Computed values

When amorphous C₆₀H₄₀ (1.737 g/cm3) is calculated with r2SCAN+rVV10 (remark: a learned potential made the glass), the harmonic phonon specific heat at 500 K is 1.68 J/(g K) and the harmonic phonon specific heat at 600 K is 1.93 J/(g K). We ran r2SCAN+rVV10 on amorphous 46HfO₂–39.1BaO–14.9La₂O₃ (mol%) (remark: a learned potential made the glass) and found that its harmonic phonon specific heat at 500 K is 0.327 J/(g K) and its harmonic phonon specific heat at 600 K is 0.334 J/(g K). We ran r2SCAN+rVV10 on amorphous 68B₂O₃–17Na₂O–15P₂O₅ (mol%) (remark: a learned potential made the glass) and found that its harmonic phonon specific heat at 100 K is 0.333 J/(g K), its harmonic phonon specific heat at 150 K is 0.489 J/(g K), its harmonic phonon specific heat at 200 K is 0.627 J/(g K), its harmonic phonon specific heat at 250 K is 0.748 J/(g K), its harmonic phonon specific heat at room temperature is 0.854 J/(g K) and its harmonic phonon specific heat at 400 K is 1.03 J/(g K). We ran r2SCAN+rVV10 on amorphous Al₀.₆₇La₀.₃₃O₀.₇₈₂N₀.₄₇₉ (remark: a learned potential made the glass) and found that its harmonic phonon specific heat at 100 K is 0.180 J/(g K), its harmonic phonon specific heat at 150 K is 0.280 J/(g K), its harmonic phonon specific heat at 200 K is 0.363 J/(g K), its harmonic phonon specific heat at 250 K is 0.429 J/(g K), its harmonic phonon specific heat at room temperature is 0.480 J/(g K) and its harmonic phonon specific heat at 400 K is 0.548 J/(g K). When amorphous As₅₀Te₄₂Se₈ is calculated with r2SCAN+rVV10 (remark: a learned potential made the glass), the harmonic phonon specific heat at 100 K is 0.193 J/(g K), the harmonic phonon specific heat at 150 K is 0.222 J/(g K), the harmonic phonon specific heat at 200 K is 0.236 J/(g K), the harmonic phonon specific heat at 250 K is 0.243 J/(g K), the harmonic phonon specific heat at room temperature is 0.246 J/(g K) and the harmonic phonon specific heat at 400 K is 0.250 J/(g K). We ran r2SCAN+rVV10 on amorphous Ge₃₀Sb₂₁S₄₉ (remark: a learned potential made the glass) and found that its harmonic phonon specific heat at 500 K is 0.383 J/(g K) and its harmonic phonon specific heat at 600 K is 0.387 J/(g K). We ran r2SCAN+rVV10 on amorphous 81.7ZnO–13Ga₂O₃–5.3In₂O₃ (mol%) (remark: a learned potential made the glass) and found that its harmonic phonon specific heat at 500 K is 0.548 J/(g K) and its harmonic phonon specific heat at 600 K is 0.563 J/(g K). We ran r2SCAN+rVV10 on amorphous La95Zr5 oxide (remark: a learned potential made the glass) and found that its harmonic phonon specific heat at 500 K is 0.369 J/(g K) and its harmonic phonon specific heat at 600 K is 0.376 J/(g K). We ran r2SCAN+rVV10 on amorphous Ge₂₈Sb₁₄Te₃₄Se₂₄ (remark: a learned potential made the glass) and found that its harmonic phonon specific heat at 500 K is 0.247 J/(g K) and its harmonic phonon specific heat at 600 K is 0.248 J/(g K). When amorphous As₄₄Ge₂₂Se₃₄ is calculated with r2SCAN+rVV10 (remark: a learned potential made the glass), the harmonic phonon specific heat at 100 K is 0.219 J/(g K), the harmonic phonon specific heat at 150 K is 0.267 J/(g K), the harmonic phonon specific heat at 200 K is 0.291 J/(g K), the harmonic phonon specific heat at 250 K is 0.303 J/(g K), the harmonic phonon specific heat at room temperature is 0.311 J/(g K) and the harmonic phonon specific heat at 400 K is 0.319 J/(g K). When amorphous 64HfO₂–30SiO₂–6TiO₂ (mol%) is calculated with r2SCAN+rVV10 (remark: a learned potential made the glass), the harmonic phonon specific heat at 500 K is 0.408 J/(g K) and the harmonic phonon specific heat at 600 K is 0.425 J/(g K). When amorphous Si47Al25Zn16La12 oxide is calculated with r2SCAN+rVV10 (remark: a learned potential made the glass), the harmonic phonon specific heat at 100 K is 0.233 J/(g K), the harmonic phonon specific heat at 150 K is 0.351 J/(g K), the harmonic phonon specific heat at 200 K is 0.448 J/(g K), the harmonic phonon specific heat at 250 K is 0.527 J/(g K), the harmonic phonon specific heat at room temperature is 0.591 J/(g K) and the harmonic phonon specific heat at 400 K is 0.684 J/(g K). When amorphous 37.9Y₂O₃–27.6HfO₂–27.6ZrO₂–6.9SiO₂ (mol%) is calculated with r2SCAN+rVV10 (remark: a learned potential made the glass), the harmonic phonon specific heat at 500 K is 0.466 J/(g K) and the harmonic phonon specific heat at 600 K is 0.480 J/(g K). We ran r2SCAN+rVV10 on amorphous Si₀.₅₆Al₀.₂₄B₀.₂O₀.₇₂₉N₀.₇₀₁ (remark: a learned potential made the glass) and found that its harmonic phonon specific heat at 100 K is 0.216 J/(g K), its harmonic phonon specific heat at 150 K is 0.376 J/(g K), its harmonic phonon specific heat at 200 K is 0.519 J/(g K), its harmonic phonon specific heat at 250 K is 0.644 J/(g K), its harmonic phonon specific heat at room temperature is 0.749 J/(g K) and its harmonic phonon specific heat at 400 K is 0.909 J/(g K). When Ni₇₅P₁₅Mo₁₀ glass is calculated with DFT (r2SCAN) (remark: a learned potential made the glass), the harmonic phonon specific heat at 100 K is 0.226 J/(g K), the harmonic phonon specific heat at 150 K is 0.306 J/(g K), the harmonic phonon specific heat at 200 K is 0.349 J/(g K), the harmonic phonon specific heat at 250 K is 0.373 J/(g K), the harmonic phonon specific heat at room temperature is 0.388 J/(g K) and the harmonic phonon specific heat at 400 K is 0.403 J/(g K). We ran r2SCAN+rVV10 on amorphous Ge₅₀Sb₂₀S₃₀ (remark: a learned potential made the glass) and found that its harmonic phonon specific heat at 500 K is 0.346 J/(g K) and its harmonic phonon specific heat at 600 K is 0.348 J/(g K). When Co₆₈B₂₆Ta₆ glass is calculated with DFT (r2SCAN) (remark: a learned potential made the glass), the harmonic phonon specific heat at 500 K is 0.432 J/(g K) and the harmonic phonon specific heat at 600 K is 0.441 J/(g K). When amorphous SiO₁.₁₇₂N₀.₅₅₂ is calculated with r2SCAN+rVV10 (remark: a learned potential made the glass), the harmonic phonon specific heat at 100 K is 0.216 J/(g K), the harmonic phonon specific heat at 150 K is 0.368 J/(g K), the harmonic phonon specific heat at 200 K is 0.502 J/(g K), the harmonic phonon specific heat at 250 K is 0.617 J/(g K), the harmonic phonon specific heat at room temperature is 0.715 J/(g K) and the harmonic phonon specific heat at 400 K is 0.864 J/(g K). When amorphous 71.7SiO₂–19.6ZnO–8.7Al₂O₃ (mol%) is calculated with r2SCAN+rVV10 (remark: a learned potential made the glass), the harmonic phonon specific heat at 100 K is 0.257 J/(g K), the harmonic phonon specific heat at 150 K is 0.395 J/(g K), the harmonic phonon specific heat at 200 K is 0.510 J/(g K), the harmonic phonon specific heat at 250 K is 0.606 J/(g K), the harmonic phonon specific heat at room temperature is 0.684 J/(g K) and the harmonic phonon specific heat at 400 K is 0.802 J/(g K). When amorphous 43.1Al₂O₃–46.2SiO₂–10.8P₂O₅ (mol%) is calculated with r2SCAN+rVV10 (remark: a learned potential made the glass; the cells have voids), the harmonic phonon specific heat at 500 K is 0.986 J/(g K) and the harmonic phonon specific heat at 600 K is 1.05 J/(g K). We ran r2SCAN+rVV10 on amorphous 66.7SiO₂–14.7B₂O₃–12Y₂O₃–6.7Al₂O₃ (mol%) (remark: a learned potential made the glass) and found that its harmonic phonon specific heat at 500 K is 0.859 J/(g K) and its harmonic phonon specific heat at 600 K is 0.913 J/(g K). We ran r2SCAN+rVV10 on amorphous Si₀.₅₈Mg₀.₄₂O₁.₀₃₅N₀.₃₆₄ (remark: a learned potential made the glass) and found that its harmonic phonon specific heat at 100 K is 0.252 J/(g K), its harmonic phonon specific heat at 150 K is 0.424 J/(g K), its harmonic phonon specific heat at 200 K is 0.569 J/(g K), its harmonic phonon specific heat at 250 K is 0.687 J/(g K), its harmonic phonon specific heat at room temperature is 0.783 J/(g K) and its harmonic phonon specific heat at 400 K is 0.922 J/(g K). We ran r2SCAN+rVV10 on amorphous Ge₁₇In₁₂Ag₅Te₆₆ (remark: a learned potential made the glass) and found that its harmonic phonon specific heat at 100 K is 0.177 J/(g K), its harmonic phonon specific heat at 150 K is 0.196 J/(g K), its harmonic phonon specific heat at 200 K is 0.204 J/(g K), its harmonic phonon specific heat at 250 K is 0.208 J/(g K), its harmonic phonon specific heat at room temperature is 0.210 J/(g K) and its harmonic phonon specific heat at 400 K is 0.213 J/(g K). When amorphous 83SiO₂–14B₂O₃–2.9P₂O₅ (mol%) is calculated with r2SCAN+rVV10 (remark: a learned potential made the glass; the cells have voids), the harmonic phonon specific heat at 500 K is 1.01 J/(g K) and the harmonic phonon specific heat at 600 K is 1.08 J/(g K). When amorphous 71.7HfO₂–19.6BaO–8.7Al₂O₃ (mol%) is calculated with r2SCAN+rVV10 (remark: a learned potential made the glass), the harmonic phonon specific heat at 500 K is 0.350 J/(g K) and the harmonic phonon specific heat at 600 K is 0.361 J/(g K). When amorphous 77Al₂O₃–23MgO (mol%) is calculated with r2SCAN+rVV10 (remark: a learned potential made the glass), the harmonic phonon specific heat at 100 K is 0.228 J/(g K), the harmonic phonon specific heat at 150 K is 0.406 J/(g K), the harmonic phonon specific heat at 200 K is 0.564 J/(g K), the harmonic phonon specific heat at 250 K is 0.694 J/(g K), the harmonic phonon specific heat at room temperature is 0.796 J/(g K) and the harmonic phonon specific heat at 400 K is 0.937 J/(g K). We ran r2SCAN+rVV10 on amorphous 72.6HfO₂–27.4Ta₂O₅ (mol%) (remark: a learned potential made the glass) and found that its harmonic phonon specific heat at 500 K is 0.330 J/(g K) and its harmonic phonon specific heat at 600 K is 0.342 J/(g K). When amorphous Ge₄₀Sb₉Te₅₁ is calculated with r2SCAN+rVV10 (remark: a learned potential made the glass), the harmonic phonon specific heat at 500 K is 0.235 J/(g K) and the harmonic phonon specific heat at 600 K is 0.236 J/(g K). When amorphous Sb₁₃Ge₅Te₇₆S₆ is calculated with r2SCAN+rVV10 (remark: a learned potential made the glass), the harmonic phonon specific heat at 500 K is 0.209 J/(g K) and the harmonic phonon specific heat at 600 K is 0.209 J/(g K). When amorphous 80SiO₂–20TiO₂ (mol%) is calculated with r2SCAN+rVV10 (remark: a learned potential made the glass; the cells have voids), the harmonic phonon specific heat at 500 K is 0.930 J/(g K) and the harmonic phonon specific heat at 600 K is 0.988 J/(g K). We ran r2SCAN+rVV10 on amorphous 70.1HfO₂–29.9Al₂O₃ (mol%) (remark: a learned potential made the glass) and found that its harmonic phonon specific heat at 500 K is 0.436 J/(g K) and its harmonic phonon specific heat at 600 K is 0.454 J/(g K). When amorphous Al48Zr31La21 oxynitride with 13% N is calculated with r2SCAN+rVV10 (remark: a learned potential made the glass), the harmonic phonon specific heat at 100 K is 0.184 J/(g K), the harmonic phonon specific heat at 150 K is 0.288 J/(g K), the harmonic phonon specific heat at 200 K is 0.371 J/(g K), the harmonic phonon specific heat at 250 K is 0.436 J/(g K), the harmonic phonon specific heat at room temperature is 0.485 J/(g K) and the harmonic phonon specific heat at 400 K is 0.549 J/(g K).